First-principles data

DFT-r2SCAN run on sinoite (Si2N2O), defect pair of Si-site P and H in an interstitial position (P_Si–H_i), charge -2, C1 symmetry, local vibrational mode: the highest of 2, mainly a stretch of N-H (remark: may depend on the cell's size and k-points; rough, as the stretch pulls hard on its neighbours) finished: harmonic wavenumber = 2557 cm-1, harmonic wavenumber (D in place of the defect's H) = 1892 cm-1, harmonic wavenumber (¹⁵N in place of ¹⁴N at an N 1.07 Å from the defect's H) = 2550 cm-1
LAK on r2SCAN geometries run on amorphous indium zinc oxide with an atomic In:Zn ratio of 1:2, O atom (bonded to 2 In and 2 Zn; 3.21 Å from the defect) (the lower in coupling of 2 such) at an O vacancy holding one H (charge -1; as H on metal; the missing O was bonded to 4 In; nearest metals In at 1.9 Å, In at 2.2 Å, In at 2.3 Å, In at 2.7 Å and Zn at 2.9 Å) (remark: such values missed their lab check; a learned potential made the glass; it may ionize in a larger cell; metals trap two of the electrons, and in HSE06 such forms are almost never as stable as charge +1; the sign means little, as η is near 1) finished: quadrupole coupling C_Q of ¹⁷O = 1.45 MHz
harmonic transition-state theory on optB88-vdW//rev-vdW-DF2 run on elementary step CHCO* + * → CH* + CO* on Rh(211) (remark: the same calculation in rev-vdW-DF2 missed its lab check on barriers) finished: log10 of the forward rate constant in s⁻¹ (200 °C) = 7.1, log10 of the forward rate constant in s⁻¹ (300 °C) = 8.3, log10 of the forward rate constant in s⁻¹ (400 °C) = 9.1, log10 of the backward rate constant in s⁻¹ (300 °C, per site at unit coverages) = -0.2
PBE0-D3(BJ)//ωB97X-D3(BJ) run on dissociative electron ionisation of isolated Al(NCO)2 (products: Al(NCO), NCO⁺, 2 e⁻) (remark: not checked against measurements) finished: thermochemical threshold energy at 0 K = 15.04 eV
PBE0-D3(BJ)/SMD//B3LYP-D4 run on the aqueous cleavage of the Si-Br bond of Si(SiH3)3-Br (a cluster model of silicon after a halogen's etch) by HF, no further explicit waters, etchant at 1 mol/L, direct path with no adduct (remark: this method missed its lab check; the change with temperature is unreliable) finished: log10 of the Eyring rate per bond in s⁻¹ (80 °C, 1 mol/L of etchant) = -10.7
HSE06-D3(BJ)//r2SCAN+rVV10 run on amorphous Si3N4 with 4.3 NH2 and 4.3 NH per nm², reaction N-H* + HfCl4 → N-HfCl3* + HCl at a full inhibitor layer of butyltrihydroxysilane (bound by Si(nBu)(OH)3 + NH2* → SiC4H11O3* + NH3; 3.4 per nm²), 1.16 nm² cell (remark: not checked against measurements; its edge-sharing tetrahedra may be unusually reactive; one patch of a glass that a learned potential made; the separated products may be too high; the slab has a lower form) finished: reaction energy (from the separated reactants to the separated products) = 0.89 eV
r2SCAN+rVV10 run on bare Cu(111) slab, reaction Hf(OtBu)4 → C16H35HfO4* + H* (by C-H scission; Hf(OtBu)4 = tetrakis(tert-butoxo)hafnium), lateral cell area: 1.48 nm² finished: Bader charge of the reacting Cu atom at the transition state = 0.17 e, Bader charge of the reacting C atom at the transition state = -0.18 e, Bader charge of the reacting H atom at the transition state = -0.12 e
HSE06 on r2SCAN geometries run on In-Ga-Zn oxide (amorphous, 10:1:1 metal atomic ratio), O atom (bonded to 2 In, 1 Ga and 1 Zn at 1.82 to 2.17 Å), defect-free, melt-quenched sample 1 (remark: such values missed their lab check; a learned potential made the glass) finished: quadrupole coupling C_Q of ¹⁷O = -2.22 MHz
PBEsol on r2SCAN geometries run on fluorinated (-111) surface of monoclinic HfO2 with 18.3 fluorine atoms per square nanometer, one impact of a neutral 15 eV Ar atom, incident along the normal, aimed at a point 0.1 Å from the highest Hf atom, on a line that passes 0.54 Å from F 1.8 Å above the top and 0.10 Å from Hf at the top, slab at 0 K, at the moment of the greatest force on the projectile (remark: not checked against measurements; one trajectory, not a mean) finished: potential energy (relative to the slab at rest and the projectile far away) = 5.17 eV
HSE06 on r2SCAN geometries run on a-InGaZnO4 cooled at a rate of 3 × 10¹² K/s, Ga atom (bonded to 4 O at 1.83 to 1.88 Å) (the higher in coupling of 2 such), defect-free, melt-quenched sample 8 (remark: such values missed their lab check; a learned potential made the glass) finished: quadrupole coupling C_Q of ⁷¹Ga = 12.4 MHz
r2SCAN (VASP) run on GaAs (space group F-43m, No. 216), substitutional Cd on the Ga site at the (111) intrinsic stacking fault, charge state -1 finished: Bader charge of Cd (on the site nearest the fault plane) = 0.5 e, shortest Cd-As distance (on the site nearest the fault plane) = 2.587 Å, displacement of Cd off its site (on the site nearest the fault plane) = 0.02 Å, Bader charge of Cd (far from the fault) = 0.5 e, shortest Cd-As distance (far from the fault) = 2.578 Å, displacement of Cd off its site (far from the fault) = 0.00 Å
DFT-r2SCAN run on interstitial Cu in a-SiOₓ with stoichiometry parameter x = 1.75, charge state 0, averaged over the lowest-energy site in each cell (remark: not checked against measurements; the glass is a bond-switching model) finished: solution energy (against bulk Cu) = 3.20 eV, solution energy (against a free Cu atom) = -0.69 eV
CCSD(T)//ωB97X-D3(BJ) run on gas-phase dissociative electron attachment e⁻ + Si(OH)(OtBu) → Si(OH) + OtBu⁻ (remark: not checked against measurements) finished: thermochemical threshold energy at 0 K = 3.04 eV
PBE0-D3(BJ)/SMD//B3LYP-D4 run on Si-O scission by HF (aqueous, HSQ cluster model SiH(OH)2-OSiH3), 3 additional explicit water molecules, 1 M etchant, associative mechanism (remark: this method missed its lab check) finished: Gibbs energy of the reactant complex relative to the separated reactants (25 °C) = 10.9 kJ/mol, Gibbs energy of the first transition state relative to the separated reactants (Si-F forms and H transfer, 25 °C) = 55.6 kJ/mol, Gibbs energy of the first intermediate relative to the separated reactants (adduct, 25 °C) = 38.8 kJ/mol, Gibbs energy of the second intermediate relative to the separated reactants (adduct, 25 °C) = 37.1 kJ/mol, Gibbs energy of the product complex relative to the separated reactants (25 °C) = 10.1 kJ/mol
HSE06 + Boltzmann transport with a constant mean free path run on D024 Pd3Hf (space group P63/mmc, No. 194), relaxed using the r2SCAN functional (remark: the same calculation in r2SCAN missed its lab check) finished: apparent carrier density from the size of the mean Hall coefficient at 295 K = 1.94 ×10²² cm⁻³, Hall mobility at 295 K per nm of mean free path = 0.874 cm²/(V s)
DFT-PBEsol run on VSi2 (space group P6222, No. 180), random distribution of silicon vacancies, c = 12.2/100 per lattice site, or 18% relative to Si sites only (remark: the lattice partly rebuilt itself on relaxing; a cell changed shape, which a film might not allow) finished: shortest distance from V to the nearest V = 2.36 Å, shortest distance from V to the nearest Si = 2.28 Å, shortest distance from Si to the nearest Si = 2.29 Å